r²SCAN run on tetragonal Ga₂Co₂Mg (space group P4/mbm, #127) finished: imaginary part of the dielectric constant due to interband transitions at 0.5 eV = 29, imaginary part of the dielectric constant due to interband transitions at 0.75 eV = 26, imaginary part of the dielectric constant due to interband transitions at 1 eV = 28, imaginary part of the dielectric constant due to interband transitions at 1.25 eV = 34, imaginary part of the dielectric constant due to interband transitions at 1.5 eV = 30, imaginary part of the dielectric constant due to interband transitions at 2 eV = 22
r²SCAN run on orthorhombic BiMg₅ (space group Pmmn, #59) finished: G-modulus = 16.1 GPa, modulus of elasticity in tension = 42.7 GPa, Poisson ratio (ν) = 0.33, mass density = 3.85 g/cm^3, hydrostatic bulk modulus = 41.1 GPa, elastic anisotropy index Aᵁ = 0.49
r²SCAN run on orthorhombic GaIrRhSc (space group Pmmm, #47) finished: DOS(EF) = 0.13 per eV per atom
r²SCAN run on monoclinic V₄Zn₄Cs₂O₁₅ (space group C2/c, #15) finished: me* (DOS) = 15 m_0, effective DOS Nc (T = 300 K) = 1.5e+21 cm^-3, energy separation between the two lowest conduction bands = 0.00 eV, hole effective mass = 10 m_0, mdh* = 12 m_0, Nv at 300 K = 9.9e+20 cm^-3